First-principles data

When the (010) surface of HfO4Ti (P21/m) (7.3-Å-thick slab) is calculated with PBE, the surface energy per unit area is 0.5 J/m2. When the (10-10) surface of WZ AlAs (10.4-Å-thick slab) is calculated with PET-OMat-S+D3(BJ) (machine-learned potential), the surface energy per unit area is 0.9 J/m2. When the (100) surface of IrRu (C2/m) (4.4-Å-thick slab) is calculated with r2SCAN (remark: doubtful: it includes the strain energy of another functional's geometry), the surface energy per unit area is 2.5 J/m2. When the (001) surface of CrB-type BNb (Cmcm) (7.9-Å-thick slab) is calculated with PBEsol, the surface energy per unit area is 3.6 J/m2. We ran PET-OMAD-S (machine-learned potential) on the (10-10) surface of C14 Co2Ta (12.2-Å-thick slab) and found that its surface energy per unit area is 2.8 J/m2. We ran PBE on the (001) surface of BiO2Rb (C2/c) (10.1-Å-thick slab) and found that its surface energy per unit area is 0.2 J/m2. We ran LDA on the (010) surface of MgCdZn2O4 (Amm2) (3.9 Å film) and found that its surface energy per unit area is 2.9 J/m2. We ran PBEsol on the (100) surface of CdGeTe4Tl2 (I-42m) (8.3-Å-thick slab) and found that its surface energy per unit area is 0.2 J/m2. We ran PBEsol on the (010) surface of MgSb2 (P21/m) (8.1-Å-thick slab) and found that its surface energy per unit area is 0.4 J/m2. We ran PBEsol on the (110) surface of TiTaO4 (I41md) (4.7 Å film) and found that its surface energy per unit area is 1.2 J/m2. We ran MACE-MPA-0 (machine-learned potential) on the (100) surface of Ge2Si2TiZr (C2) (6.6-Å-thick slab) and found that its surface energy per unit area is 1.5 J/m2. We ran PBE on the (010) surface of MgV2O6 (C2/m) (3.5 Å film) and found that its surface energy per unit area is 0.3 J/m2.